{"formula": "Ru(CH2CHCH2)2(cod) adsorbed on Ru(0001)", "case": "cod: 1,5-cyclooctadiene", "xc": "r²SCAN+rVV10//rev-vdW-DF2", "remark": "the same calculation in rev-vdW-DF2 missed its lab check", "surface binding energy of the adsorbate, E_b (negative if bound) [eV]": -1.88, "formation energy with Ru(s), CH4(g) and H2(g) as reference states [eV]": 14.36}
{"formula": "amorphous SiBCN with 8% H (modelled as Si28B24N54C8H10)", "case": "reaction Si-N + HF → Si-F + H-N of one molecule with one Si-N bond, at one 1.8 Å bond picked for a low transition state, with the attacked Si bonded to 3 N and 1 C, and the leaving N to 3 Si at angles of 100° and 107° to the bond", "xc": "PBE0-D3(BJ) on r²SCAN+rVV10 geometries", "remark": "the glass is a bond-switching model; this glass's gap and easiest reactions may be those of defects; the attacked bond doesn't fully break", "calculated zone-centre energy gap of the cell at the reaction's saddle point [eV]": 4.36, "calculated E_g (supercell, Γ, product state) [eV]": 4.33}